Ti₃N (10-10) [R-3c], 4.4 Å slab by PBEsol -> surface energy 2.50 J/m²
TiCoP [Pnma], (010) surface, 5.3 Å film by PBEsol -> surface energy 2.96 J/m²
Sr3Ga4 [Immm], (010) surface, 9.4 Å film by PET-OMat-S (machine-learned potential) -> surface energy 0.55 J/m²
Rb₃Mn₂Br₇ (001) [I4/mmm], 13.6 Å slab by LDA (remark: not the ground state) -> surface energy 0.15 J/m²
Ga (110) [Cmcm], 13.1 Å slab by MACE-MPA-0 (machine-learned potential) -> surface energy 0.44 J/m² [experimental value: Ga (Cmce): mean surface energy = 0.767 J/m² (283 to 293 K)]
YTlSeTe (11-20) [P-6m2], 8.4 Å slab by PBEsol -> surface energy 0.52 J/m²
Pd₅Ag (110) [P4/mmm], 11.7 Å slab by MS1 (remark: doubtful: it includes the strain energy of another functional's geometry) -> surface energy 1.59 J/m²
Sc5Pd4Zn [P4/mmm], (110) surface, 9.2 Å film by r2SCAN+rVV10 (remark: doubtful: it includes the strain energy of another functional's geometry) -> surface energy 1.51 J/m²